Calculated properties

According to PBEsol, Sc2InAl2N5 in No. 166 has a lowest optical phonon frequency at Γ (imaginary shown as negative) of 99.67 cm-1, a mean electronic dielectric constant ε∞ of 8.512, a phonon thermal conductivity κph in the plane normal to c at 300 K of 13.56 W/m-K and a n∞ (orientational average) of 2.917.
According to rMS-RPBEl, Rh6ZnGaSn4 in P6/mmm has a density of states within about 0.4 eV of the Fermi energy of 0.630 states/eV per atom.
According to PBEsol, alpha-beryllium sulfate has a lowest optical phonon frequency at Γ (imaginary shown as negative) of 170.7 cm-1, an isotropic average of the lattice thermal conductivity tensor at 300 K of 14.54 W/m-K, a phonon thermal conductivity κph in the plane normal to c at 300 K of 15.45 W/m-K, a c-axis phonon thermal conductivity κph at T = 300 K of 12.72 W/m-K and an isotopically pure lattice thermal conductivity κ_pure at 300 K, averaged over x, y and z of 14.57 W/m-K.
According to EAM (force field), NiPt2Au9 in No. 12 has a G_Hill of 32.53 GPa, an E_VRH of 91.88 GPa, a max. Γ phonon freq. (computed cell) of 176.9 cm-1, a ΔE_mix vs. R-3m PtAu3 and R-3m NiAu3 of -2.600 meV atom⁻¹, a Poisson's ratio from the Hill-averaged bulk and shear moduli of 0.412 and an isotropic aggregate VP of 3.384 km s⁻¹.
According to HSE06, hafnium titanate (HfTiO4) in No. 109 (uniaxially strained by +3.6% along [001]) has a cell parameter a of 6.589 Å, a c lattice constant of 6.394 Å, a mass density of 6.947 g/cc, a nearest-neighbor distance averaged over all atoms of 1.974 Å, a shortest O–X distance (X in the first shell) of 1.932 Å and a ⟨ε⊥⟩ of -1.169 %. Measurements on unstrained HfTiO4 (Pbcn) find a density of 7.21 g/cm³.
At the r2SCAN level, Nb4CuSn in No. 97 (at the lattice parameters of Nb4CuGa) shows a lowest optical phonon frequency at Γ (imaginary shown as negative) of 99.44 cm-1.
At the PBEsol level, CaNi2Ge2 in No. 139 shows a resistivity ρ at 300 K of 17.5 μΩ cm.
At the SevenNet-l3i5+D3(BJ) (machine-learned potential) level, Mg2Zn4S2TeSe3 in No. 5 shows an E_form of -0.86 eV per atom.
At the PET-OMat-S (machine-learned potential) level, LiScTe2 in No. 156 (remark: without LO-TO splitting) shows a highest optical phonon frequency at Γ of 320 cm-1.
At the HSE06 level, Sr3In2As4 in No. 12 shows a cell volume per atom of 30.6 Å^3/atom.
At the PBEsol level, CdZn3SeTe3 in No. 160 (under 2 GPa) (remark: doubtful) shows a mean electronic dielectric constant ε∞ of 8.677 and a n∞ (orientational average) of 2.946.
According to PBEsol, indium(I) selenide (In2Se) in No. 63 (remark: without LO-TO splitting) has a highest optical phonon frequency at Γ of 134 cm-1.